DFT results

formula	symmetry	case	measured	functional	remark	formation energy [eV/atom]
CsMgBeI5	P1, #1	-	-	r2SCAN	-	-1.30
potassium dichloroiodate	P6_3/mmc, #194	-	-	r2SCAN+SOC	-	-1.30
La2Y2TeSe3At4	Cm, #8	-	-	rev-vdW-DF2	-	-1.64
Fe3CoNi2Zn2N2	Fmmm	-	-	r2SCAN	-	-0.11
Ca4GaSb	P4/mmm	-	-	PBEsol	-	-0.60
ZnLaPt	P4/nmm	-	-	rVV10	-	-0.87
CaPb4S5	I4/m	-	-	PET-OMat-S (machine-learned potential)	-	-0.86
Ca2NBr	R3m	-	-	r2SCAN	-	-1.66
Cd2ICl3	Cm	-	-	PET-OMat-S (machine-learned potential)	doubtful: it includes the strain energy of another functional's geometry	-1.11
Heusler ZrNi2In	Fm-3m, #225	-	-	AM05	-	-0.46
CGeSi6	Amm2, #38	-	-	r2SCAN	-	0.22
Sn3C	R-3m, #166	-	-	PET-OMat-S (machine-learned potential)	-	0.52
CdHgSe2	I-42d, #122	-	-	TPSS	doubtful: it includes the strain energy of another functional's geometry	-0.38
Ti2InN	R-3m	-	-	MACE-MPA-0 (machine-learned potential)	-	-1.10
W2SeO5	I4/mmm, #139	-	-	r2SCAN	-	-1.70
GaAlTeS	P3m1, #156	-	-	rev-vdW-DF2	-	-0.61
CaCd5	P6/mmm, #191	-	-	PET-OMAD-S (machine-learned potential)	-	-0.21
YPdZnGe2	I-4m2, #119	-	-	PBEsol	-	-0.70
Sc2HfCdC	P4/mmm, #123	-	-	PBEsol	-	-0.51
TaAu	P4/nmm, #129	2:2 superlattice	-	SCAN	-	-0.19
Ag3GeS4	I-42m, #121	-	-	rev-vdW-DF2	-	-0.24
SrY3Si4	Cm, #8	-	-	PBEsol	-	-0.76
Ta2Ni3Rh	R-3m, #166	-	-	LDA	-	-0.30
CaLaIrZn	Amm2	-	-	HSE06	-	-0.49
La2Ni3Ga	P-6m2, #187	-	-	HSE06	doubtful: it includes the strain energy of another functional's geometry	-0.39
BaCaAs2	P-6m2, #187	-	-	PBEsol	-	-1.08
strontium carbonate	Imm2, #44	-	SrCO3 (strontianite, Pnma): formation enthalpy = -1218 kJ/mol (298 K)	rSCAN	doubtful: it includes the strain energy of another functional's geometry	-2.43
MgHf2Sn	P4/mmm, #123	-	-	WC	-	-0.20
BaMgBiBr	R-3m, #166	-	-	HSE06	-	-1.39
SrNi2Al9	P6/mmm, #191	-	-	PET-OMat-S (machine-learned potential)	-	-0.37
CsSiO6I	P312, #149	-	-	PBEsol	-	-1.51
Li2CdSiTe4	I-42m, #121	-	-	LDA	-	-0.47